Calculations on Sn3AgIn4Au2 (space group No. 38) with DFT-PBEsol (remark: doubtful) yield a mean density of states in a window of roughly ±0.4 eV centred on E_F of 0.413 states/eV per atom.